Computed values

We ran GAM on PbCd₄Te₂Se₃ in #8 (remark: doubtful: the cell and its end members may not have kept one structure) and found that its energy of mixing from PbCd4Te5 and PbCd4Se5 in the Imm2 structure is 5.02 meV/atom.
We ran PET-MAD-S 1.6 (machine-learned potential) on BaLuF₅ in #123 and found that its volume is 14 Å³/atom.
We ran SevenNet-0 (machine-learned potential) on In₃Al₂P₃Sb₂ in #160 and found that its volume is 28 Å³/atom.
We ran PET-OMat-S (machine-learned potential) on RuGa₂ in #70 (at 9 GPa) and found that its volume is 14 Å³/atom.
We ran DFT-PBEsol on Ba₂ZnTeO₆ in #225 and found that its density is 7.002 g/cm³, its mean distance to the nearest neighbour is 2.149 Å, its lattice constant a is 8.116 Å and its mean distance from the Te site to its 6 nearest neighbours is 1.949 Å.
We ran DFT-HSE06 on GeSb₂Te₄ in #160 (-1% biaxial strain in the (0001) plane) and found that its calculated smallest direct gap is 0.501 eV.
When Mo₂Ru₃RhSi₂ in #107 is calculated with PET-OMat-S (machine-learned potential), the volume is 14 Å³/atom.
When BaCdO₂ in #152 is calculated with BEEF-vdW (remark: without LO-TO splitting), the highest zone-center phonon is 493 cm-1.
We ran SevenNet-l3i5 (machine-learned potential) on famatinite Cu3SbS4 in I-42m (-2% uniaxial strain along [100]) and found that its lowest optical phonon at the zone centre (negative if imaginary) is 58.73 cm⁻¹.
When Ca₂Cu₂Sn in #65 is calculated with DFT-r2SCAN (remark: doubtful: it relaxed to a cell whose proportions differ from the given one's by over 8%), the volume is 22 Å³/atom.
When BaGeAs₂O₈ in #12 (-3% biaxial strain in the (001) plane) is calculated with DFT-PBEsol (remark: without LO-TO splitting), the highest zone-center phonon is 914 cm-1.
When SiO₂ in #20 (+3.6% shear strain between [100] and [010]) is calculated with DFT-PBEsol, the static dielectric constant is 4. In the lab, unstrained SiO2 (amorphous, fused quartz) shows a static permittivity of 3.9 (at 1 MHz).
When EuAgTeF in #129 is calculated with SevenNet-0 (machine-learned potential), the lowest optical phonon at the zone centre (negative if imaginary) is 39.68 cm⁻¹.
When Ti₃WC₃N in #160 is calculated with DFT-PBEsol, the density of states within about 0.2 eV of the Fermi level is 0.344 states/eV per atom.
We ran DFT-PBEsol on RuAsSe in #14 (on the lattice of FeAsSe) and found that its calculated smallest direct gap is 1.117 eV.
We ran DFT-r2SCAN on Cd₄HgTe₅ in #160 and found that its lattice constant a is 4.642 Å, its lattice constant c is 56.77 Å, its density is 6.059 g/cm³, its mean distance to the nearest neighbour is 2.840 Å, its shortest distance from Hg to its first shell of neighbours is 2.844 Å and its longest distance from Hg to its first shell of neighbours is 2.846 Å.
When TaVB4 in P6/mmm is calculated with DFT-r2SCAN, the volume is 8 Å³/atom.
When InGaAlSb₂As in #9 is calculated with DFT-HSE06, the formation energy is -0.3 eV/atom.
We ran DFT-HSE06 on Zr₂TaB₆ in #191 and found that its density of states within about 0.2 eV of the Fermi level is 0.169 states/eV per atom.
We ran DFT-HSE06 on RhNiCu2 in Pmm2 and found that its density of states within about 0.2 eV of the Fermi level is 0.347 states/eV per atom, its spin polarisation near the Fermi level is -27.13 % and its largest spin moment on one atom is 1.080 μB.
We ran DFT-r2SCAN on Ba₃In₄O₉ in #146 and found that its volume is 15 Å³/atom.
When PNO in #9 (+2% biaxial strain in the (001) plane) is calculated with DSH, the calculated band gap is 8.5 eV.
When Pb₄CdSTe₄ in #160 (+1.2% shear strain between [11-20] and [1-100]) is calculated with DFT-r2SCAN, the calculated smallest direct gap is 0.989 eV.
When ScAuZnAl in #216 is calculated with DFT-PBEsol, the density of states within about 0.2 eV of the Fermi level is 0.294 states/eV per atom, the mean Fermi velocity is 8.108 10⁵ m/s, the shear modulus (Hill average) is 35.98 GPa, the Young's modulus (Hill average) is 97.63 GPa, the elastic constant C11 is 135.6 GPa and the elastic constant C12 is 102.4 GPa.
When NaLiS in F-43m is calculated with DFT-HSE06, the calculated band gap is 4.2 eV.
When MgSc₃O in #47 is calculated with DFT-r2SCAN, the lattice constant a is 3.310 Å, the lattice constant b is 4.329 Å, the lattice constant c is 6.493 Å, the density is 3.127 g/cm³ and the mean distance to the nearest neighbour is 2.412 Å.
When WV₃N₄ in #25 (on the lattice of WMo3N4) is calculated with DFT-r2SCAN, the mean distance to the nearest neighbour is 2.170 Å and the mean distance from the V site to its 6 nearest neighbours is 2.185 Å.
When BaSrSe₂O₈ in #148 is calculated with MACE-MPA-0+D3(BJ) (machine-learned potential), the lowest optical phonon at the zone centre (negative if imaginary) is 54.10 cm⁻¹.
When AlNi₃Pt₄ in #139 is calculated with EAM (force field), the bulk modulus is 204 GPa.
When SnCdZn₆Se₈ in #111 is calculated with DFT-PBEsol, the lowest optical phonon at the zone centre (negative if imaginary) is 15.83 cm⁻¹.
When NbPtAl₂ in #123 is calculated with SevenNet-l3i5 (machine-learned potential) (remark: without LO-TO splitting), the highest zone-center phonon is 365 cm-1.
We ran CHGNet 0.3.0 (machine-learned potential) on KLiCu₂Br₄ in #23 (-1% uniaxial strain along [010]) and found that its lowest optical phonon at the zone centre (negative if imaginary) is 19.63 cm⁻¹.